{"compound": "CoSi2(111) without adsorbates, its outer trilayer consisting of one Co plane between two Si planes", "system": "surface Si atom (bonded to 3 Co and 2 Si, and to Zn of the adsorbate; level with the adsorbate-free surface's top heavy atom; one of 3 alike) beside reacted ZnEt2 (split into C2H5Zn (on Co and Si) and C2H5 (on Si)), adsorbate coverage of 0.91 per nm²", "method": "RPBE ΔSCF on r²SCAN+rVV10 geometries", "remark": "its lab check passed, but had no case like this; other products may be lower", "core-level Si 2p3/2 binding energy (from the Fermi level, calibrated to one measured line) [eV]": 98.77, "core-level Si 2p3/2 binding-energy shift (relative to the substrate's own line) [eV]": -0.73}
{"compound": "atomic N adsorbed on fluorinated α-Al2O3(0001), with 15.3 bridging F per nm²", "system": "0.73 adsorbates per nm²", "method": "r²SCAN+rVV10", "deformation energy of the surface [eV]": 0.00, "interaction energy of the deformed adsorbate and surface [eV]": -0.07, "nonlocal dispersion term of the adsorption energy [eV]": -0.05, "zero-point energy change on adsorption [eV]": 0.01}
{"compound": "a-InGaZnO (In:Ga:Zn = 4:2:3)", "system": "Ga atom (bonded to 4 O; 2.19 Å from the defect) at interstitial H (charge -1; as a hydroxyl; nearest metals Ga at 2.2 Å, Zn at 2.2 Å, Ga at 2.5 Å, Zn at 2.6 Å and In at 3.1 Å)", "method": "r2SCAN", "remark": "not checked against measurements; a learned potential made the glass; metals trap two of the electrons, and in HSE06 such forms are almost never as stable as charge +1; includes a lasting rearrangement of the glass; without the cell's charged background, about 0.2 eV higher per unit of positive charge; with the core hole its sign may differ", "initial-state Ga 1s binding-energy shift (relative to its element's mean in the defect-free film) [eV]": -0.15, "initial-state Ga 1s binding-energy shift (relative to the same atom without the defect) [eV]": -0.49}
{"compound": "hydroxylated bixbyite In2O3(111) (3.4 bridging OH/nm²) after adsorption of 2.3 HCl/nm²", "system": "A = 1.78 nm² per surface cell", "method": "r²SCAN+rVV10", "remark": "a rebuilt layer, which a real surface needn't reach", "number of broken back bonds in the cell": 5}
{"compound": "gaseous MoO(NH2)⁻", "system": "triplet, anion of: amidooxomolybdenum", "method": "ωB97M-V//ωB97X-D3(BJ)", "remark": "the singlet is spin-contaminated, so the true gap is probably about twice this", "electronic energy of the singlet relative to the triplet [eV]": 0.38}
{"compound": "2L WSe2 (R-type, AbA BcB → AbA CaC sliding)", "system": "εxx = εyy = -4%, atomic planes listed from the bottom, A/B/C for anions and a/b/c for cations", "method": "rev-vdW-DF2", "remark": "the same calculation in r2SCAN+rVV10 missed its lab check; sensitive to the choice of valence shells", "width of a shear domain wall (Frenkel-Kontorova model) [nm]": 4.87}
{"compound": "monoclinic HfO2", "space_group": "P2_1/c", "system": "migration of the molybdenum interstitial, path: the lowest for long-range travel along one line, charge +2", "method": "r2SCAN", "remark": "a rival form or path lies close; the supercell may bias an open shell's anisotropy; not checked against measurements", "lowest principal value of the saddle's elastic dipole less the ground state's orientation average (positive if it expands the crystal) [eV]": -1.9, "middle principal value of the saddle's elastic dipole less the ground state's orientation average (positive if it expands the crystal) [eV]": 10.5, "highest principal value of the saddle's elastic dipole less the ground state's orientation average (positive if it expands the crystal) [eV]": 33.1}
{"compound": "one In atom on a free-standing octahedral (1T) PtS2 monolayer missing one S atom from the upper face and a nearest S atom from the lower face", "system": "relaxed adsorption geometry", "method": "r²SCAN+rVV10", "remark": "this method missed its lab check", "distance from the sheet's mid-plane [Å]": 2.49}
{"compound": "freestanding (112)-oriented tetragonal ZrO2 (P42/nmc) thin film with a thickness of 8 cation layers", "system": "both surfaces with 2 × (2 F in place of one O) per 37 Å² cell each, indexed to a 3.6 Å × 3.6 Å × 5.2 Å cell", "method": "r²SCAN+rVV10", "remark": "not checked against measurements", "surface stress along the cell's 5.08 Å edge (positive if tensile) [N/m]": -0.85, "surface stress perpendicular to the cell's 5.08 Å edge (positive if tensile) [N/m]": -0.67, "magnitude of the shear surface stress along the cell's 5.08 Å edge [N/m]": 0.03}
{"compound": "face-centered cubic Al", "system": "r2SCAN lattice parameters and atomic positions", "method": "LAK", "mean Fermi velocity [×10⁵ m/s]": 16.9}
{"compound": "a-InGaZnO4 at a low density of 5.53 g/cm³", "system": "In atom (bonded to 5 O at 2.09 to 2.43 Å), defect-free, melt-quenched sample 1", "method": "LAK on r²SCAN geometries", "remark": "such values missed their lab check, which had only other elements; a learned potential made the glass", "quadrupole coupling C_Q of ¹¹⁵In [MHz]": -186}
{"compound": "Si-Si bond-breaking attack of HF2⁻(aq) on the SiH(OH)2-SiH3 cluster model of silicon", "system": "3 extra explicit H2O, [etchant] = 1 M, associative pathway", "method": "ωB97M-V/C-PCM//B3LYP-D4", "remark": "this method missed its lab check", "Gibbs energy of the product complex relative to the separated reactants (25 °C) [kJ/mol]": -115.4}
{"compound": "F⁻-assisted Si–O hydrolysis step in the aqueous etching of SiO2 (modeled by the Si(OH)3-OSiH3 cluster)", "system": "3 extra explicit H2O, [etchant] = 1 M, associative pathway", "method": "ωB97M-V/SMD//B3LYP-D4", "remark": "this method missed its lab check", "Gibbs energy of the reactant complex relative to the separated reactants (25 °C) [kJ/mol]": 7.1, "Gibbs energy of the first transition state relative to the separated reactants (Si-O forms and H transfer, 25 °C) [kJ/mol]": 67.8, "Gibbs energy of the intermediate relative to the separated reactants (adduct, 25 °C) [kJ/mol]": 51.6, "Gibbs energy of the second transition state relative to the separated reactants (Si-O breaks and H transfer, 25 °C) [kJ/mol]": 67.3, "Gibbs energy of the product complex relative to the separated reactants (25 °C) [kJ/mol]": 17.6}
{"compound": "α-quartz SiO2", "space_group": "P3221", "system": "C on O's site next to interstitial Cu, charge -1, C1 symmetry, atom: the defect's C, with 3 Si as neighbours", "method": "PBEsol at r²SCAN's lattice", "single-atom (Einstein) wavenumber (stiffest axis, with all other atoms held) [cm-1]": 1030}
{"compound": "reaction cymene* + O* → cyclo[C(CH(CH3)2)CHCHC(CH2)CHCH]* + OH* on Ru(0001)", "system": "cymene: p-cymene", "method": "RPBE//rev-vdW-DF2", "activation barrier from the separately adsorbed reactants [eV]": 1.26}
{"compound": "fcc Cu(110) with one adsorbed Cu atom per cell", "system": "A = 108 Å² per surface cell", "method": "PBEsol + Boltzmann transport", "remark": "the same calculation in r2SCAN missed its lab check", "diffuseness 1 - p of electron scattering (share of drift momentum lost, 0 if specular)": 0.189, "added resistivity times thickness per surface of a thick film (averaged over current directions) [μΩ cm nm]": 2.48, "added resistivity times thickness per surface of a thick film (current along [1-10]) [μΩ cm nm]": 1.48, "added resistivity times thickness per surface of a thick film (current along [001]) [μΩ cm nm]": 3.48, "diffuse-scattering cross-section per defect [Å²]": 8.4, "rise in resistivity times thickness over the clean surface's, scaled to one defect per nm² [μΩ cm nm]": 1.10}
{"compound": "gaseous Ru(NMe2)2⁺", "system": "doublet, cation of: bis(dimethylamido)ruthenium", "method": "ωB97X-D3(BJ)", "Ru-N distance (center to ligand) [Å]": 1.809, "N-Ru-N angle [degrees]": 112}
{"compound": "Ca and Hf co-doped wurtzite GaN (16.7% and 16.7% of cation sites, respectively)", "system": "film orientation (0001), -2% biaxial strain, Ga32Ca8Hf8N48 simulation cell, one quasi-random structure", "method": "r²SCAN+rVV10", "density [g/cm³]": 6.406, "effective polar phonon frequency (perpendicular to c) [cm-1]": 508, "effective polar phonon frequency (along c) [cm-1]": 461}
{"compound": "4H-SiC", "system": "Ta_i center, 4H polytype, charge +1, atom: C with 3 Si at 1.81 to 1.90 Å and 1 Ta at 2.12 Å, 2.1 Å from the defect", "method": "PBEsol ΔSCF on r²SCAN geometries", "remark": "such values missed their lab check", "core-level C 1s binding-energy shift (relative to the same site in the perfect crystal) [eV]": 0.06, "core-level C 1s binding-energy shift (relative to the mean over C's sites in the perfect crystal) [eV]": 0.03}
{"compound": "gas-phase dissociation BCl3(NHMe2)⁺ (in loosely held pieces) → BCl2(NHMe2) + Cl⁺", "method": "ωB97M-V//ωB97X-D3(BJ)", "remark": "not checked against measurements", "dissociation energy at 0 K [eV]": 8.87}
{"compound": "reaction W(N(CH3)2)* + O* → W(CH3NCH2)* + OH* on W(110)", "method": "RPBE//rev-vdW-DF2", "activation barrier from the separately adsorbed reactants [eV]": 1.91}
{"compound": "non-crystalline Ta2O5 with 4.7 surface OH groups per square nanometer", "system": "reaction O-H* + HfCp(OMe)3 → O-Hf(C5H5)(OMe)2* + MeOH (HfCp(OMe)3 = (cyclopentadienyl)trimethoxohafnium), 1.27 nm² surface unit cell, gas-phase pressure of 10 Pa", "method": "transition-state theory on r²SCAN+rVV10", "remark": "this method missed its lab check on sticking probabilities; includes a rearrangement of the surface; one patch of a glass that a learned potential made; the slab has a lower form; with estimated vibrations", "log10 of the net rate per site in s⁻¹, ignoring competing reactions (150 °C)": 4.1, "log10 of the net rate per site in s⁻¹, ignoring competing reactions (250 °C)": 4.1, "log10 of the net rate per site in s⁻¹, ignoring competing reactions (350 °C)": 4.1, "log10 of the net rate per site in s⁻¹, ignoring competing reactions (450 °C)": 4.0}
{"compound": "diamond cubic Si", "system": "Pt_Si-C_i, charge +1, spin 1/2, about Cs symmetry, nucleus: Si with 4 Si at 2.32 to 2.36 Å, 3.29 Å from the atom with the most spin, mean of 2 alike", "method": "PBEsol on HSE06 geometries", "remark": "the isotropic part lacks core polarization", "isotropic ²⁹Si hyperfine coupling a [MHz]": -44.4, "axial ²⁹Si hyperfine coupling b (A∥ = a + 2b) [MHz]": -5.42}
{"compound": "bare WC(0001), ending in W", "system": "reaction [C6H5N]H* + Ru(EtCp)2 → [C6H5N]Ru(EtCp)* + EtCpH (Ru(EtCp)2 = bis(ethylcyclopentadienyl)ruthenium) at a full inhibitor layer of aniline (bound by aniline → C6H6N* + ½ H2; 3.4 per nm²), 0.88 nm² surface unit cell, gas-phase pressure of 10 Pa", "method": "transition-state theory on r²SCAN+rVV10", "remark": "not checked against measurements; crowded by its periodic images; with estimated vibrations", "log10 of the prefactor of the reaction from the adsorbed state in s⁻¹ (250 °C)": 13.4, "log10 of the rate constant of the reaction from the adsorbed state in s⁻¹ (250 °C)": -5.8}
{"compound": "[Fe(C3H4N2)(OH)(H2O)4]⁺ in aqueous solution", "system": "octahedral, quintet, ligand bound by 1 ring N, protonated at ring N; ligand, in any protonation state: pyrazole", "method": "B3LYP-D4/C-PCM with 12 explicit outer waters", "mean bond length from Fe to the ligand's ring N [Å]": 2.172, "mean bond length from Fe to hydroxide [Å]": 2.026, "mean bond length from Fe to water [Å]": 2.232, "number of hydrogen bonds donated to the outer waters": 10, "number of hydrogen bonds accepted from the outer waters": 5}
{"compound": "Gd-substituted wurtzite GaN (41.7% cation-site substitution)", "system": "zero stress, one Ga28Gd20N48 special quasirandom structure (SQS), single-domain", "method": "PBEsol", "remark": "the same calculation in r2SCAN+rVV10 missed its lab check", "piezoelectric constant d33 [pm/V]": 19.7, "piezoelectric constant d31 [pm/V]": -9.0, "piezoelectric constant d15 [pm/V]": -7.2, "piezoelectric constant d33,f of a clamped film (along c) [pm/V]": 8.97}
{"compound": "a-InGaZnO (In:Ga:Zn = 1:1:2)", "system": "Zn atom (neighbours O at 1.90, 1.94, 1.94 and 2.02 Å; nearest metal Zn at 3.07 Å; 2.49 Å from the defect) at interstitial H (charge +1; as a hydroxyl; nearest metals Zn at 2.5 Å, Zn at 2.6 Å, Zn at 2.6 Å, Zn at 2.9 Å and Zn at 3.0 Å)", "method": "r2SCAN", "remark": "such values missed their lab check; a learned potential made the glass; includes a lasting rearrangement of the glass", "quadrupole coupling C_Q of ⁶⁷Zn [MHz]": 17.0, "field-gradient asymmetry η": 0.17}
{"compound": "substrate-free film of 6 cation layers cut parallel to (0001) from a wurtzite-type ZnO crystal (P63mc)", "system": "(2×2) surface cell of 36 Å², F⁻ added to the positive face and H⁺ to the negative face, 2 of each", "method": "r²SCAN on r²SCAN+rVV10 geometries", "remark": "not checked against measurements", "surface energy (mean of both faces, relative to the crystal and free HF at 0 K) [J/m2]": 0.3, "energy relative to the bulk wurtzite (P63mc) phase and free HF at 0 K [meV per cation]": 59.6}
{"compound": "H_i in a-In-Ga-Zn-O (In:Ga:Zn = 1:1:4)", "system": "156-atom cell, configuration 6", "method": "r²SCAN + transition-state theory", "remark": "a learned potential made the glass; not checked against measurements", "ratio of the proton's diffusivity to the deuteron's (at 100 °C)": 1.3, "ratio of the proton's diffusivity to the deuteron's (at 200 °C)": 1.3, "ratio of the proton's diffusivity to the deuteron's (at 300 °C)": 1.3, "ratio of the proton's diffusivity to the deuteron's (at 400 °C)": 1.3}
{"compound": "Hf0.5Zr0.5O2 (polar orthorhombic Pca2₁) doped with Sb on 6.25% of the cation sublattice and charge-balanced by vacancies on 1.56% of O sites", "system": "stress-free, Hf15Zr15Sb2O63 SQS supercell, one configuration", "method": "r²SCAN+rVV10", "mean static permittivity (at fixed strain)": 24.1, "static permittivity along the long axis a (at fixed strain)": 21.8, "static permittivity along b (at fixed strain)": 25.4, "static permittivity along the polar axis c (at fixed strain)": 25.0}
{"compound": "tetragonal (P42/nmc) HfO2 with Lu on 6.25% of the cation sites and Nb on 6.25% of the cation sites", "system": "stress-free, one quasi-random Hf28Lu2Nb2O64 cell", "method": "r²SCAN+rVV10", "remark": "the tetragonal cell is distorted, and is tetragonal only on average", "effective coordination number of O": 3.2, "mean bond length of O [Å]": 2.125}
{"compound": "cyclo[CH2CH2CH2CHCH] adsorbed on Si-terminated IrSi(011) (axes b < a < c)", "method": "RPBE//rev-vdW-DF2", "remark": "the same calculation in rev-vdW-DF2 missed its lab check", "adsorption energy (negative if bound) [eV]": -0.26, "formation energy (against CH4(g) and H2(g)) [eV]": 5.11}